Computed values

Hf2Cd3In2Sn in Pmmm | r²SCAN | ΔE_f -0.13 eV per atom
Hf3In2B4 in P-3m1, trigonal | r²SCAN | net magnetic moment μ 0.00 μ_B/atom
LiInSi2N4 in Pc, monoclinic | r²SCAN | elastic shear modulus 104 GPa | Young's modulus 259 GPa
BaTiO3 in Cmcm, orthorhombic | r²SCAN | B_0 76 GPa [experiment: BaTiO3 (P4mm): bulk modulus = 174 GPa]